Formula  System  Method  Remark  Result
isolated Mn⁰–Ge⁰ atom pair  lowest-energy state found, with respect to the isolated atoms  scalar-relativistic r2SCAN  not checked against measurements  interaction energy (1.2 Å apart) 38.82 eV; interaction energy (1.3 Å apart) 24.42 eV; interaction energy (1.4 Å apart) 15.16 eV; interaction energy (1.5 Å apart) 8.988 eV; interaction energy (1.6 Å apart) 4.857 eV; interaction energy (1.8 Å apart) 0.352 eV
isolated Fe⁰–Cd⁰ atom pair  lowest-energy state found, with respect to the isolated atoms  scalar-relativistic LDA  not checked against measurements  interaction energy (2.2 Å apart) -0.262 eV; interaction energy (2.4 Å apart) -0.607 eV; interaction energy (2.6 Å apart) -0.686 eV
isolated Te⁰–Pb⁰ atom pair  lowest-energy state found, with respect to the isolated atoms  scalar-relativistic PBE0  not checked against measurements  interaction energy (0.4 Å apart) 9102.5 eV; interaction energy (0.45 Å apart) 6400.6 eV; interaction energy (0.5 Å apart) 4660.4 eV; interaction energy (0.6 Å apart) 2629.0 eV; interaction energy (0.7 Å apart) 1533.2 eV; interaction energy (0.8 Å apart) 934.4 eV
isolated F⁰–Ca⁰ atom pair  lowest-energy state found, with respect to the isolated atoms  scalar-relativistic ωB97M-V  not checked against measurements  interaction energy (0.125 Å apart) 9160.0 eV; interaction energy (0.15 Å apart) 6728.6 eV; interaction energy (0.2 Å apart) 3925.1 eV; interaction energy (0.25 Å apart) 2456.4 eV; interaction energy (0.3 Å apart) 1634.2 eV; interaction energy (0.35 Å apart) 1148.6 eV
isolated As⁰–Tl⁰ atom pair  lowest-energy state found, with respect to the isolated atoms  scalar-relativistic LDA  not checked against measurements; lacks spin-orbit coupling, which matters here  interaction energy (1.1 Å apart) 136.0 eV; interaction energy (1.2 Å apart) 85.17 eV; interaction energy (1.3 Å apart) 53.59 eV; interaction energy (1.4 Å apart) 33.59 eV; interaction energy (1.5 Å apart) 20.72 eV; interaction energy (1.6 Å apart) 12.37 eV
an isolated pair of neutral Hf and Ir atoms  lowest electronic state found, relative to the separate atoms  scalar-relativistic PBE0  not checked against measurements  interaction energy (1 Å apart) 270.8 eV
an isolated pair of neutral Be and Co atoms  lowest electronic state found, relative to the separate atoms  scalar-relativistic MP2  not checked against measurements  interaction energy (0.8 Å apart) 41.23 eV; interaction energy (0.9 Å apart) 24.14 eV; interaction energy (1.1 Å apart) 8.550 eV; interaction energy (1.2 Å apart) 5.519 eV
an isolated pair of neutral Zn and Tl atoms  lowest electronic state found, relative to the separate atoms  scalar-relativistic PBE0  not checked against measurements; lacks spin-orbit coupling, which matters here  interaction energy (1.1 Å apart) 130.2 eV; interaction energy (1.2 Å apart) 83.01 eV; interaction energy (1.3 Å apart) 53.51 eV; interaction energy (1.4 Å apart) 34.91 eV; interaction energy (1.5 Å apart) 22.83 eV; interaction energy (1.6 Å apart) 14.93 eV